DFT results

Compound & Case & Method & Remark & Result \\
\hline
W(CO)6 adsorbed on the clean β-Ga2O3(010) surface & coverage 0.73 per nm², intact & HSE06-D3//r²SCAN+rVV10 & not checked against measurements; the surface is metastable, as it has a lower form & adsorbate binding energy Eb (more negative = stronger binding) -1.73 eV \\
amorphous Al2O3 with 7.2 OH per 100 Å² of surface & H2O adsorbed on a full inhibitor layer of (dimethylamino)trimethylsilane (bound by SiMe3(NMe2) + H* → SiC3H9* + C2H7N; 2.7 per nm²), 1.11 nm² cell & transition-state theory on optB88-vdW//r²SCAN+rVV10 & r2SCAN+rVV10 missed its lab check on layers' densities and losses; one patch of a glass that a learned potential made; the slab has a lower form & activation energy of non-dissociative desorption at 250 °C (Arrhenius) 0.70 eV; log10 of the rate coefficient for molecular desorption in s⁻¹ at 150 °C 8.3; log10 of the rate coefficient for molecular desorption in s⁻¹ at 250 °C 9.9; log10 of the rate coefficient for molecular desorption in s⁻¹ at 350 °C 11.0; log10 of the rate coefficient for molecular desorption in s⁻¹ at 450 °C 11.8 \\
fcc Cu(110) capped with a thin melt-quenched TiN layer & layer of 44 atoms per nm², mean of 2 samples, 108 Å² surface cell & r²SCAN & a learned potential made the layer & d_Cu-N (mean, added atom–substrate bonds) 2.08 angstrom; d_Cu-Ti (mean, added atom–substrate bonds) 2.84 angstrom \\
gas-phase dissociative ionization e⁻ + Se(OH)(OMe) → Se(OH) + OCH3⁺ (rearranged) + 2 e⁻ & - & ωB97M-V//ωB97X-D3(BJ) & not checked against measurements & thermodynamic threshold energy at 0 K 9.53 eV \\
gas-phase reaction TiCpH3 → TiCpH2 + H & - & a collision-limit estimate on r²SCAN-D4//PBE0-D3(BJ) & not checked against measurements & upper limit of log10 k∞ (k∞ in s⁻¹) at 200 °C -9.3; upper limit of log10 k∞ (k∞ in s⁻¹) at 300 °C -4.5; upper limit of log10 k∞ (k∞ in s⁻¹) at 400 °C -1.2 \\
Ru (0001), bare & RuO4 adsorbed on a full inhibitor layer of acetylacetone (enol) (bound by Hacac → C5H7O2* + ½ H2; 2.5 per nm²), 1.57 nm² cell & optB88-vdW//r²SCAN+rVV10 & not checked against measurements; its electronic state is in doubt & molecular E_ads, negative for exothermic adsorption -1.56 eV \\
Al(CH3)3 adsorbed on Al/Rh-terminated RhAl(110) & - & detailed balance with unit sticking on r²SCAN+rVV10//rev-vdW-DF2 & the same calculation in rev-vdW-DF2 missed its lab check on binding energies & log₁₀ of the desorption rate coefficient in s⁻¹ at 200 °C 0.7; log₁₀ of the desorption rate coefficient in s⁻¹ at 300 °C 3.7; log₁₀ of the desorption rate coefficient in s⁻¹ at 400 °C 5.7 \\
Cl substituting for Si at the (101) twin boundary in C54 TiSi2 & one solute atom per 0.80 nm², with a the shortest axis and c the longest & RPBE & not checked against measurements & segregation energy at the most stable site, relative to a substitutional site in bulk TiSi2 (negative = favorable segregation) 0.01 eV \\
(Sc, Cl) co-doped rutile TiO2 with 1 Sc replacing Ti and 1 Cl replacing O in 8 formula units & lowest arrangement found, stress-free, space group Cm & HSE06 on r²SCAN+rVV10 geometries & not checked against measurements & theoretical VBM–CBM gap 3.55 eV \\
gas-phase dissociative ionization e⁻ + RuCpEt → RuCp⁺ + C2H5 + 2 e⁻ & - & B2GP-PLYP-D3(BJ)//ωB97X-D3(BJ) & not checked against measurements & thermodynamic threshold energy at 0 K 8.80 eV \\
α-cristobalite SiO2(101) surface with 4.9 single silanol groups per nm² & C atom (in C4H12N2Si; bonded to 2 H and N) of the adsorbed product of the step O-SiH(NMe2)2* + H → O-SiH(NMe2)(NMeCH2)* + H2 (earlier: SiH(NMe2)3 binds at O-H and loses NMe2 as HNMe2), coverage 0.61 per nm² & r²SCAN ΔSCF on r²SCAN+rVV10 geometries & its lab check passed, but had no case like this; the product may have lower forms; about the mean of a spin-split line & C 1s binding energy (referenced to the vacuum level of the adsorbate-free surface, calibrated to one measured line) 290.50 eV \\
In-Zn-O in the amorphous phase (In:Zn at. ratio 1:1) & In atom (with a share of the trapped electrons; neighbours O at 2.08, 2.18, 2.33 and 2.57 Å; nearest metal Zn at 2.82 Å; 3.64 Å from the defect) at interstitial H (charge -1; as a hydroxyl; nearest metals Zn at 2.4 Å, Zn at 2.4 Å, Zn at 2.5 Å, In at 2.7 Å and In at 3.0 Å) & HSE06 on r²SCAN geometries & such values missed their lab check, which had only other elements; a learned potential made the glass; it may ionize in a larger cell; metals trap two of the electrons, and in HSE06 such forms are almost never as stable as charge +1 & ¹¹⁵In quadrupole coupling C_Q (eQV_zz/h) -371 MHz; EFG asymmetry parameter η 0.58 \\